Formula  Space group  Case  Method  Result
K₃CO₃F  R3̄c  n-type carriers  HSE06 + SOC  thermopower at 300 K for a doping level of 1e+18 cm⁻³ -423 uV/K; thermopower at 300 K for a doping level of 1e+19 cm⁻³ -231 uV/K; thermopower at 300 K for a doping level of 1e+20 cm⁻³ -79 uV/K
hexagonal CaGaSn  P6<sub>3</sub>/mmc  -  DFT (r2SCAN)  intraband plasma frequency Ω<sub>p</sub> 1.7 eV; rms Fermi velocity 0.55 ×10⁶ m/s; spin-summed Fermi-level DOS 0.09 per eV per atom; electron–phonon coupling constant λ 0.10; transport electron-phonon coupling constant 0.10; energy below which phonons contribute 50% of the transport coupling constant λ<sub>tr</sub> 11 meV
Hf3O3N2  Cm  at 600 K  DFT (r2SCAN)  phonon thermal conductivity along the a axis 5.3 W/(m·K); κ<sub>L</sub> along b 7.4 W/(m·K); lattice thermal conductivity κ<sub>l</sub> in the c direction 7.8 W/(m·K)
ScSnMoO6  P42nm  -  r²SCAN+U  average Sc vibrational frequency ω<sub>av</sub> 272 1/cm; average Sn vibrational frequency ω<sub>av</sub> 204 1/cm; average Mo vibrational frequency ω<sub>av</sub> 254 1/cm; average O vibrational frequency ω<sub>av</sub> 447 1/cm